Calculated properties

| compound | space group | system | theory | remark | result |
|---|---|---|---|---|---|
| As6GaIn7Sb2 | Pm, no. 6 | neutral In vacancy (site 2 of 7), 32-atom host supercell | SCAN0 | doubtful: the moment doesn't fit the electron count, so bands are partly filled on this k-mesh | theoretical occupied-unoccupied gap 0.000 eV; total spin moment per cell 1.5 μ_B; largest atomic spin magnetic moment 0.244 μ_B |
| Cu2GaAlSe4 | I-42m | Sn substituting for Al, 1 in 5 | HSE06 | - | theoretical occupied-unoccupied gap 0.198 eV; total spin moment per cell 1 μ_B; largest atomic spin magnetic moment 0.156 μ_B |
| Ga8P3As2Sb3 | P3m1 | - | OFR2 | - | theoretical occupied-unoccupied gap 0.021 eV |
| ordered InP0.4Sb0.6 | Cm, no. 8 | In-site Pb (site 3 of 5), 1 of 15 replaced | r2SCANh | - | theoretical occupied-unoccupied gap 0.000 eV |